Calculated properties

Compound	Symmetry	Theory	G [GPa]	E-modulus [GPa]	Poisson ratio (ν)	Density ρ [g/cm^3]	Inverse volume compressibility [GPa]	Ranganathan–Ostoja-Starzewski anisotropy index	expt.
Zr4Sb3	I-43d	DFT (r2SCAN)	59.6	152	0.27	7.52	111	0.43	-
Sc2AuIn	P4/mmm	DFT (r2SCAN)	37.8	99.3	0.31	7.96	88.6	1.3	-
Ti3Nb3Ir2	R32	DFT (r2SCAN)	83.1	220	0.32	10.3	208	0.32	-
C12H10MnN2O6	C2/c	r²SCAN+rVV10	12.6	32.3	0.28	1.96	20.2	2.4	-
Y2RuPt3Si4	P-4m2	DFT (r2SCAN)	77.4	202	0.31	9.61	174	0.05	-
SrMgB2O5	P2_1/c	DFT (r2SCAN)	38.7	101	0.31	3.50	78.6	2.9	density = 3.499 g/cm³ (calculated from X-ray cell, X-ray diffraction)
InGa2Bi2	P4/mbm	r²SCAN+rVV10	13.3	36.5	0.37	8.74	46.2	1.0	-
MnSc2Se4	C2/m	DFT (r2SCAN)	31.5	79.5	0.26	4.74	55.7	0.34	-
ScRuRhGe	F-43m	DFT (r2SCAN)	100	257	0.28	9.13	199	0.01	-
MgCoPd6	P4/mmm	DFT (r2SCAN)	45.7	125	0.37	10.2	155	2.2	-
Ga2(SeO4)3	R-3	DFT (r2SCAN)	33.9	85.1	0.26	4.08	58.1	0.19	density = 4.1 g/cm³ (rhombohedral, powder)
La2AgAl3Ge4	P-4m2	DFT (r2SCAN)	22.5	61.4	0.37	5.93	76.7	2.6	-